Simulation summary

Q: What does r²SCAN give for Na6AsPS8 (#6) (uniaxial ε_[001] = +2%, ε⊥ = 0) (remark: doubtful)?
A: The hole eff. mass (directional harmonic avg.) is 4.912 m₀.

Q: What does r²SCAN give for SrZnO2 (R-3m) (-2% biaxial strain in the (10-10) plane)?
A: The hole eff. mass (directional harmonic avg.) is 1.353 m₀, the ΔE vs. the undeformed cell is 6.690 meV/atom and the average of the two in-plane principal stresses (tension taken as positive) is -2.824 GPa.

Task: estimate the GGA-PBEsol result for BaCaPH (#186).
Answer: hole eff. mass (directional harmonic avg.) 1.530 m₀, GH 17.71 GPa, VRH Young's modulus 45.78 GPa, c11 67.99 GPa and c12 31.67 GPa

Q: What does rMS-RPBEl give for Mg2CdI6 (#12) (P = 8 GPa)?
A: The hole eff. mass (directional harmonic avg.) is 0.698 m₀.

Q: What does rVV10 give for Zr2PtS6 (#12) (P = 6 GPa)?
A: The hole eff. mass (directional harmonic avg.) is 0.432 m₀.

Q: What does r²SCAN give for RbCuMnTe2 (#119) (remark: doubtful)?
A: The hole eff. mass (directional harmonic avg.) is 0.454 m₀.

Task: estimate the r²SCAN result for Ag3NO3Se (#161) (uniaxially strained by +1.5% along [1-100]) (remark: doubtful).
Answer: hole eff. mass (directional harmonic avg.) 1.503 m₀

Q: What does GGA-PBEsol give for BaCaMnO4 (#107) (uniaxially strained by +0.5% along [001]) (remark: doubtful)?
A: The hole eff. mass (directional harmonic avg.) is 1.683 m₀.

Task: estimate the MS2 result for ordered Si0.5Ge0.5 (#82).
Answer: hole eff. mass (directional harmonic avg.) 0.192 m₀

Task: estimate the TASK result for Cs2CuAuCl2Br4 (#139) (uniaxial ε_[100] = -3%, ε⊥ = 0) (remark: doubtful).
Answer: hole eff. mass (directional harmonic avg.) 0.358 m₀

Q: What does LAK give for PbSb2O6 (#162) ((0001) plane strained biaxially by -4.5%, remaining dimensions unchanged)?
A: The hole eff. mass (directional harmonic avg.) is 0.640 m₀, the ΔE vs. the undeformed cell is 77.84 meV/atom and the average of the two in-plane principal stresses (tension taken as positive) is -19.52 GPa.

Q: What does PBEsol+D3(BJ) give for NaIn3As2Se2 (#115) (using the CuIn3As2Se2 cell parameters)?
A: The hole eff. mass (directional harmonic avg.) is 0.190 m₀.